[r2SCAN+rVV10] Al2O3(1-102) (α phase, clean surface), etch step PF3(g) → F (on 1 Al) + PF2 (on 2 Al and 1 O) (PF3 breaking its P-F bond), 1.22 nm² supercell (remark: the saddle covers only a later part of the step): zero-point energy correction to the TS energy with respect to the isolated reactants = 0.01 eV
[r2SCAN+rVV10] amorphous LaAlO3, reaction Al-O + H2 → Al-H + H-O of one molecule with one Al-O bond, at one 1.76 Å bond picked as typical, with the attacked Al bonded to 4 O, and the leaving O to 2 Al and 1 La at angles of 113° and 125° to the bond (remark: a learned potential made the glass; other bonds change too; the attacked bond doesn't fully break): zero-point energy correction to the transition-state energy relative to the free gas and the empty glass = 0.15 eV, zero-point contribution to the energy of reaction (referenced to the isolated molecule and pristine glass) = 0.25 eV
[r2SCAN+rVV10] amorphous La2Si2O7, reaction Si-O + HBr → Si-Br + H-O of one molecule with one Si-O bond, at one 1.66 Å bond picked as typical, with the attacked Si bonded to 4 O, and the leaving O to 2 Si at an angle of 118° to the bond (remark: a learned potential made the glass; other bonds change too; the highest of 3 saddles; rough, as the saddle's unstable mode wasn't resolved; a higher saddle may lie on the way): zero-point energy correction to the transition-state energy relative to the free gas and the empty glass = 0.06 eV
[r2SCAN+rVV10] clean Cu(110), reaction CoCp(CO)2 → Co(C5H5)(CO)* + CO* (dissociative adsorption), surface cell area 1.08 nm² (remark: a structure isn't fully relaxed): ZPE correction to the transition state energy, referenced to the separated reactants = -0.09 eV
[r2SCAN+rVV10] hydroxylated rutile SnO2(110), with 4.7 terminal OH and 4.7 bridging OH per nm², reaction O-H* + GaCl3 → O-GaCl2* + HCl (first ligand exchange), 1.29 nm² cell (remark: sensitive to the slab's thickness): ZPE correction to the transition state energy, referenced to the separated reactants = -0.11 eV, ΔE_ZPE of the overall reaction, from separated reactants to separated products = -0.10 eV
[r2SCAN+rVV10] amorphous phase of InGaZnO4, reaction Ga-O + CH3OH → Ga-OCH3 + H-O of one molecule with one Ga-O bond, at one 1.91 Å bond chosen for a low-energy saddle point, where the Ga under attack has 5 O neighbours and the leaving O has 2 Ga and 1 In, its other bonds lying at 104° and 105° to this one (remark: a learned potential made the glass; other bonds change too; rough, as the saddle's unstable mode wasn't resolved): zero-point energy correction to the transition-state energy relative to the free gas and the empty glass = 0.04 eV
[r2SCAN+rVV10] β-phase Si3N4 (10-10) surface functionalized with NH2 at 4.5 groups/nm² and NH at 4.5 groups/nm², etch step (*N)3SiF + HCl(g) → (*N)2SiClF + *NH (HCl breaking the Si-N back bond), 1.32 nm² supercell: zero-point energy correction to the TS energy with respect to the isolated reactants = 0.12 eV, zero-point energy correction to the reaction energy relative to the separated reactants = 0.14 eV
[r2SCAN+rVV10] hydrogenated amorphous silicon carbide (SiC:H) with 42% H (modelled as Si40C44H60), reaction Si-C + HBr → Si-Br + H-C of one molecule with one Si-C bond, at one 1.92 Å bond picked as typical, with the attacked Si bonded to 4 C, and the leaving C to 2 H and 2 Si at angles of 103°, 109° and 120° to the bond (remark: the glass is a bond-switching model; other bonds change too; the highest of 2 saddles; a higher saddle may lie on the way): zero-point energy correction to the transition-state energy relative to the free gas and the empty glass = 0.02 eV
[r2SCAN+rVV10] amorphous SiO_x (x = 1.5) in a supercell of composition Si44O66, reaction Si-Si + HCl → Si-Cl + H-Si of one molecule with one Si-Si bond, one typical site, d(Si–Si) = 2.33 Å, attacked Si bound to 3 O + 1 Si, leaving Si to 1 O + 3 Si, ∠(attacked–leaving–neighbor) = 104°, 108°, 114° (remark: the glass is a bond-switching model; other bonds change too): zero-point energy correction to the transition-state energy relative to the free gas and the empty glass = 0.02 eV
[r2SCAN+rVV10] amorphous Si2N2O, reaction Si-N + CH3OH → Si-OCH3 + H-N of one molecule with one Si-N bond, at one 1.69 Å bond picked as typical, with the attacked Si bonded to 1 O and 3 N, and the leaving N to 3 Si at angles of 90° and 156° to the bond (remark: a learned potential made the glass; the attacked bond doesn't fully break): zero-point energy correction to the transition-state energy relative to the free gas and the empty glass = 0.05 eV
[r2SCAN+rVV10] Y2O3(111) (bixbyite, Ia-3, fluorinated surface, 3.1 F/nm²), ligand transfer F* + Al(CH3)3 → CH3* + AlF(CH3)2, which hands CH3 to a top Y atom (originally bonded to 3 O and 3 F), surface unit cell of 1.94 nm² (remark: the saddle may be that of another motion): ZPE correction to the transition-state energy (vs. separated reactants) = 0.02 eV
[r2SCAN+rVV10] In2O3(111) (bixbyite, Ia-3, fluorinated surface, 3.4 F/nm²), ligand transfer F* + AlCl(CH3)2 → CH3* + AlFCl(CH3), which hands CH3 to a top In atom (originally bonded to 3 O and 3 F; already with 2 CH3 in place of as many F; already 2.7 Å from its original site), surface unit cell of 1.78 nm²: ZPE correction to the transition-state energy (vs. separated reactants) = 0.00 eV
[r2SCAN+rVV10] amorphous SiO2 with one OH group to six Si (modelled as Si36O75H6), reaction Si-O + H2S → Si-SH + H-O of one molecule with one Si-O bond, at one 1.61 Å bond picked for a low transition state, with the attacked Si bonded to 4 O, and the leaving O to 2 Si at an angle of 140° to the bond (remark: the glass is a bond-switching model; the highest of 2 saddles; rough, as the saddle's unstable mode wasn't resolved): zero-point energy correction to the transition-state energy relative to the free gas and the empty glass = 0.11 eV